Computed values

Formula  Space group  System  Functional  Remark  Result
gas-phase dissociation SnF4(thf)⁺ (in loosely held pieces) → SnF3(thf) + F⁺  -  thf: tetrahydrofuran  ωB97M-V//ωB97X-D3(BJ)  not checked against measurements  dissociation energy D_0 12.18 eV
a 5-layer stack of MoS2 in AbA BcB AbA BaB AbA stacking  -  sites lettered from the bottom, anions in capitals  DFT-LDA  not checked against measurements  out-of-plane distance between the interfacial atomic planes of layers 1 and 2 from the bottom 2.893 Å; out-of-plane distance between the interfacial atomic planes of layers 2 and 3 from the bottom 2.898 Å; out-of-plane distance between the interfacial atomic planes of layers 3 and 4 from the bottom 2.929 Å; out-of-plane distance between the interfacial atomic planes of layers 4 and 5 from the bottom 2.926 Å
otherwise H-covered Si(111)  -  band of the Si-H stretch of SiH bonded to three Si (one mode per cell) at the reacting site after the step PH3(g) → PH2* + H* (at two neighbouring top atoms (bare Si and bare Si)), 1.2 nm² cell  r2SCAN+rVV10  the product may have lower forms  ω_harm 2150 1/cm; ν_anh (Morse estimate) 2070 1/cm; vibrational wavenumber in the harmonic approximation with hydrogen exchanged for deuterium 1546 1/cm
W5Si3  I4/mcm  off-center substitutional O at the Si site, the 8h Si site  DFT (r2SCAN)  another form has nearly the same energy  point-defect relaxation volume from a 192-site supercell calculation -1.1 Å3; distance from the point-defect atom to the closest tungsten atom 1.95 Å; displacement of the O defect atom from its site center 0.87 Å; net atomic charge of the O defect atom from Bader analysis -1.16 e
aqueous cleavage of the Zn-O bond of Zn(OH)(H2O)2-OGa(OH)2(H2O) (a cluster model of an oxide of In, Ga, Zn or Sn, such as IGZO or ITO) by oxalic acid  -  3 further explicit waters, etchant at 1 mol/L, a path on which the metal first binds the new group  PBE0-D3(BJ)/SMD//B3LYP-D4  this method missed its lab check; the metal has fewer neighbors than in many solids, so may react far more easily than its film; the metal may hold too few waters; ωB97M-V's barriers on metals are below measured ones; forms with a further bridge, which can be much lower, were left out  ΔG‡ at 25 °C (maximum rise in G from the reactants or any prior minimum) 25.3 kJ/mol; log10 of the Eyring rate constant per bond (s⁻¹) at 25 °C and 1 M etchant 8.4
clean Mo(110) surface  -  bis(ethylbenzene)molybdenum adsorbed on a full inhibitor layer of (dimethylamino)trimethylsilane (bound by SiMe3(NMe2) → SiC5H14N* + ½ H2; 2.0 per nm²), 1.54 nm² cell, gas at 10 Pa  transition-state theory on r2SCAN+rVV10  not checked against measurements; a structure isn't fully relaxed; with estimated vibrations  log10(equilibrium coverage) of the molecularly adsorbed species at 250 °C, as a fraction of sites and with reactions neglected -8.2
underdense amorphous InGaZnO4 of density 5.53 g/cm³  -  O atom (bonded to 3 In; 3.72 Å from the defect) at interstitial H (charge -1; as a hydroxyl; nearest metals Zn at 2.4 Å, Zn at 2.4 Å, Ga at 2.5 Å, In at 2.9 Å and Ga at 2.9 Å)  DFT (r2SCAN)  such values missed their lab check; a learned potential made the glass; metals trap two of the electrons, and in HSE06 such forms are almost never as stable as charge +1; includes a lasting rearrangement of the glass  ¹⁷O quadrupolar coupling constant C_Q 3.24 MHz; electric field gradient asymmetry parameter 0.35
HfB12  Fm-3m  r2SCAN structure  DFT (r2SCAN)  -  ballistic conductance per unit area across the (001) plane 0.508 ×10¹⁵ S/m²; ballistic conductance per unit area across the (110) plane 0.583 ×10¹⁵ S/m²; ballistic conductance per unit area across the (111) plane 0.604 ×10¹⁵ S/m²